* tetragonal Cu₂MgSiTe₄ in I-42m, pair: Cu Mg: a learned potential, in random cells that it relaxed and DFT didn't ordering energy by a learned potential 23 meV per atom